Computed values

RhIr3 (P63/mmc); r²SCAN+rVV10; density of states within about 0.4 eV of the Fermi level: 1.133 states/eV per atom
Cu3NiO4 (Fmmm); PBEsol; density of states within about 0.4 eV of the Fermi level: 0.570 states/eV per atom; spin polarisation near the Fermi level: 1.12 %; largest spin moment on one atom: 0.287 μB
Sc4Ru7Ge6 (Im-3m); MVS; density of states within about 0.4 eV of the Fermi level: 0.705 states/eV per atom
Ag3Co5 (P2/m), neutral carbon at an interstitial site, periodic cell with 32 atoms; PBEsol; density of states within about 0.4 eV of the Fermi level: 1.086 states/eV per atom; spin polarisation near the Fermi level: -67.46 %; net spin moment of the cell: 31.5 μB; largest spin moment on one atom: 1.776 μB
Zn2AuCaGe (I4mm); r²SCAN+SOC; density of states within about 0.4 eV of the Fermi level: 0.311 states/eV per atom
NiHf3Ge2 (Pnma); vdW-DF3-opt2; density of states within about 0.4 eV of the Fermi level: 0.589 states/eV per atom
B11 AgTi, cadmium-on-silver substitution, 1 in every 16 substituted; vdW-DF2; density of states within about 0.4 eV of the Fermi level: 0.739 states/eV per atom
Cr2WV (P4/mmm), niobium-on-tungsten substitution, 1 in every 8 substituted; HSE06; density of states within about 0.4 eV of the Fermi level: 0.510 states/eV per atom